When the etch step SF6(g) → 3 F (each on 1 Rh) + SF3 (near the surface, with no covalent bond to it), where the SF3 is held as a cation (SF6 breaking its S-F bond) on bare Rh(111) (0.99 nm² cell) is calculated with r2SCAN+rVV10 (remark: r2SCAN+rVV10's magnetism here may be an artefact), the Bader charge of the reacting Rh atom at the transition state is 0.07 e, the Bader charge of the reacting S atom at the transition state is 3.23 e and the Bader charge of the reacting F atom at the transition state is -0.59 e.